Computed values

- tetragonal ordered Hf<sub>0.25</sub>Zr<sub>0.75</sub>O<sub>2</sub> in P-4m2, +2.4% uniaxial deformation along [110], cell otherwise fixed: DFT-r2SCAN elastic strain energy 9.037 meV/atom, longitudinal stress in uniaxial tension (+) or compression (−) 11.07 GPa
- monoclinic ordered Sn<sub>0.5</sub>Ge<sub>0.5</sub>O<sub>2</sub> in P2<sub>1</sub>/c, (001)-plane biaxial strain: +3%: MACE-MPA-0 (machine-learned potential) volume 12 Å³ per atom
- hexagonal ScTlS<sub>2</sub> in P6<sub>3</sub>/mmc, +2.4% biaxial strain parallel to (10-10), zero out-of-plane strain: TPSS (remark: doubtful) electron effective mass m* 1.33 m_e
- ScIn2GaO6 in R3, +0.75% biaxial strain in the (0001) plane: DFT-PBEsol unit cell dimension a 5.387 Å, unit-cell edge length c 14.07 Å, mass per unit volume 6.203 g cm⁻³, ⟨d<sub>NN</sub>⟩ 2.050 Å, shortest Sc–neighbor distance in the first coordination shell 2.088 Å, longest Sc–X distance (X = first-shell neighbor) 2.179 Å
- CuAu-ordered GaAs<sub>0.5</sub>Sb<sub>0.5</sub>: PBE0 calculated lowest direct bandgap 1.169 eV; vs experiment: GaAs0.5Sb0.5 (alloy, F-43m): band gap = 0.81 eV
- w-BN in P63mc, -2.25% biaxial strain in the (0001) plane, other dimensions held: DFT-PBE min. optical phonon freq. at Γ (imag. as negative) 476.1 cm⁻¹
- orthorhombic Ga<sub>2</sub>SiO<sub>5</sub> in Pnnm, +1% biaxial strain parallel to (010), zero out-of-plane strain: HSE06@PBE calculated energy gap 4.8 eV
- Sr2TiSnO6 in P4/mmm: PET-OMAD-S (machine-learned potential) volume 13 Å³ per atom
- tetragonal Pb<sub>2</sub>ZrSnO<sub>6</sub> in P4/mmm, at 8 GPa: DFT (LDA) volume 13 Å³ per atom
- trigonal Ba<sub>2</sub>HfTiSe<sub>6</sub> in P-3m1, +1% uniaxial strain parallel to [0001]: MACE-MPA-0 (machine-learned potential) volume 28 Å³ per atom
- monoclinic HfVN<sub>2</sub>F<sub>2</sub> in Pm, +0.75% shear, axes [100] and [010]: PET-OMat-S (machine-learned potential) elastic strain energy 0.086 meV/atom, shearing stress 0.323 GPa
- monoclinic ordered Hg<sub>0.25</sub>Zn<sub>0.75</sub>Se in Cm: DFT-PBE volume 26 Å³ per atom
- Li2TaNbO6 in Fm-3m, at 5 GPa: mBJ calculated energy gap 3.1 eV
- hcp Tm in P63/mmc, -1.5% biaxial strain in the (0001) plane: DFT-PBE magnetization M 1.2 μB per atom; vs experiment: unstrained Tm (P63/mmc): saturation moment per atom = 7.14 μB
- monoclinic Mg<sub>3</sub>CdHgSSe<sub>4</sub> in Pm, (001)-plane biaxial strain: +2.4%: DFT-PBEsol orientationally averaged effective hole mass (harmonic average) 0.238 m_e, elastic strain energy 7.790 meV/atom, ⟨σ<sub>∥</sub>⟩ (tension positive) 1.995 GPa
- Pt6GaPb in P4/mmm: PET-OMAD-S (machine-learned potential) elastic constant C<sub>44</sub> 60.32 GPa, Hill-averaged Poisson ratio 0.377, v<sub>L</sub> (polycrystal) 3.719 km s⁻¹, polycrystalline transverse sound velocity 1.651 km s⁻¹, θ<sub>D</sub> from elastic constants 221.0 K
- hexagonal AlBNAs in P-6m2: MACE-MPA-0+D3(BJ) (machine-learned potential) (remark: doubtful: it relaxed to a cell whose proportions differ from the given one's by over 8%) E<sub>form</sub> -0.2 eV atom⁻¹
- cochromite (cobalt chromite): DFT-PBE largest local magnetic moment (spin contribution) 2.980 Bohr magnetons
- Ru8CuAl7 in I4/mmm, +1.5% biaxial strain in the (001) plane: DFT-r2SCAN (001) out-of-plane strain -1.400 %
- cubic BaPbTi<sub>2</sub>O<sub>6</sub> in Fm-3m: DFT-r2SCAN Hill-averaged Poisson ratio 0.252, v<sub>L</sub> (polycrystal) 6.844 km s⁻¹, polycrystalline transverse sound velocity 3.939 km s⁻¹, θ<sub>D</sub> from elastic constants 561.7 K
- tetragonal Mg<sub>2</sub>ZrTiO<sub>6</sub> in P4/mmm: DFT-PBEsol (remark: without LO-TO splitting) top zone-centre optical mode 896 cm⁻¹
- Li2MnF6 in P-31c, +3% uniaxial strain along [0001]: DFT-PBE largest local magnetic moment (spin contribution) 2.720 Bohr magnetons, elastic strain energy 1.012 meV/atom, longitudinal stress in uniaxial tension (+) or compression (−) 1.582 GPa
- MoS2, sheet: non-SCC DFTB+LJ (tight binding) calculated energy gap 1.3 eV
- Pt5NiSi3 in Amm2, -2% biaxial strain in the (001) plane: DFT-PBEsol longest Si–X distance (X = first-shell neighbor) 2.721 Å, (001) out-of-plane strain 3.303 %